{"formula": "(010) Zr2NbCN2 surface", "sg": "Imm2", "case": "4.5 Å thick", "xc": "optB88-vdW", "DOS within ~0.2 eV of E_F [states/eV per atom]": 0.435}
{"formula": "Pt2GeSi", "sg": "P2_1/m", "xc": "DFT-PBE", "DOS within ~0.4 eV of E_F [states/eV per atom]": 0.260}
{"formula": "NbMo5", "sg": "Cmmm", "case": "(010) surface, 8.9 Å film", "xc": "PET-OMAD-S (machine-learned potential)", "surface formation energy [J m-2]": 2.85}
{"formula": "(11-20) V2MnCoSb2 surface", "sg": "R3m", "case": "8.3 Å thick", "xc": "DFT-PBE", "remark": "doubtful", "valence band maximum below the vacuum level [eV]": 4.27}
{"formula": "(010) alpha-vanadium(V) oxide surface", "sg": "Pmmn", "case": "17.3 Å thick", "xc": "DFT-PBEsol", "surface formation energy [J m-2]": 0.68}
{"formula": "Hf4Zr2Se7S5", "case": "sheet", "xc": "DFT-PBE", "remark": "doubtful: it includes the strain energy of another functional's geometry", "mixing energy relative to isostructural Hf2ZrS6 and Hf2ZrSe6 sheets [meV atom⁻¹]": -0.292}
{"formula": "ZrSnSe4", "sg": "P2/m", "case": "two-dimensional (2D) nanosheet, layer count 1", "xc": "optB88-vdW", "DOS within ~0.2 eV of E_F [states/eV per atom]": 0.232}
{"formula": "(010) MoAg surface", "sg": "P2_1/m", "case": "8.2 Å thick", "xc": "DFT-PBE", "calculated E_gap [eV]": 0.00}
{"formula": "platinum digermanide", "sg": "Pnnm", "xc": "DFT-PBEsol", "DOS within ~0.2 eV of E_F [states/eV per atom]": 0.365}
{"formula": "(11-20) GaAl2As3 surface", "sg": "P3m1", "case": "4.0 Å thick", "xc": "DFT-PBEsol", "electron affinity [eV]": 3.78}
{"formula": "La5YTa2O14", "sg": "C2/m", "xc": "DFT-PBEsol", "calculated E_gap [eV]": 3.27}
{"formula": "Ni3Sn", "sg": "Pmmn", "xc": "DFT (r2SCAN)", "remark": "doubtful", "DOS within ~0.2 eV of E_F [states/eV per atom]": 0.649}
{"formula": "Sn2GeSi", "sg": "P3m1", "case": "In-on-Sn substitution (next to 4 Ge), site fraction 1/16", "xc": "DFT-PBEsol", "energy of substitution [eV]": 0.16}
{"formula": "(010) SnSiO4 surface", "sg": "P2_1/c", "case": "4.6 Å thick", "xc": "HSE06@PBE", "electron affinity [eV]": 5.58}
{"formula": "Mg2Ge3O8", "sg": "C2/m", "xc": "DFT-PBEsol", "enthalpy of formation [eV/atom]": -2.11}
{"formula": "ZrWAl6", "sg": "C2/m", "case": "biaxially strained by +1% in the (001) plane (tetragonal {101})", "xc": "DFT-PBEsol", "DOS within ~0.4 eV of E_F [states/eV per atom]": 0.327}
{"formula": "rock-salt strontium selenide", "measured": "formation enthalpy -385.8 kJ/mol (298 K)", "xc": "SevenNet-l3i5 (machine-learned potential)", "enthalpy of formation [eV/atom]": -2.06}
{"formula": "Ta2Nb3N5", "sg": "P-6m2", "case": "O-on-N substitution (site 3 of 3), 20% O-doped", "xc": "DFT-PBE", "cell parameter a [Å]": 2.950, "unit cell dimension c [Å]": 14.64, "mean distance between the dopant and its 6 nearest neighbours [Å]": 2.302, "per-atom volume change ΔV/V_0 [%]": 0.879}
{"formula": "Co6Ni2Si3Ge", "sg": "Pm", "xc": "DFT (r2SCAN)", "DOS within ~0.4 eV of E_F [states/eV per atom]": 0.545, "electron spin polarization in an energy window around E_F [%]": -28.82, "largest single-site spin moment (m_max) [μ_B]": 1.196, "ΔH_mix relative to Co3NiGe2 (Pm) and Co3NiSi2 (Pm) [meV atom⁻¹]": 7.632}
{"formula": "Ga2AlP2As", "sg": "P3m1", "xc": "PET-OMAD-S (machine-learned potential)", "Voigt–Reuss–Hill shear modulus [GPa]": 41.12, "Hill-averaged Young's modulus [GPa]": 104.2, "C11 [GPa]": 137.8, "C12 [GPa]": 47.57, "C13 [GPa]": 38.03, "C33 [GPa]": 147.2}
{"formula": "Ge2Bi3SbTe8", "sg": "Pm", "case": "two-dimensional (2D) nanosheet, layer count 1", "xc": "rev-vdW-DF2", "cleavage energy [J m-2]": 0.33}
{"formula": "(10-10) cadmium sulphide surface", "sg": "P6_3/mmc", "case": "13.2 Å thick", "measured": "CdS (P63mc): electron affinity 4.5 eV (approximate value)", "xc": "DFT-PBEsol", "electron affinity [eV]": 5.15}
{"formula": "FeNiTlTeS", "sg": "C222_1", "xc": "DFT-PBEsol", "remark": "not the ground state", "average distance d_avg from Te to the 4 nearest atoms [Å]": 2.527}
{"formula": "BiInO3", "sg": "R32", "case": "neutral In vacancy, 30-atom cell", "xc": "DFT (r2SCAN)", "remark": "doubtful", "total spin moment m_s of the cell [μ_B]": 0.125, "largest single-site spin moment (m_max) [μ_B]": 0.018}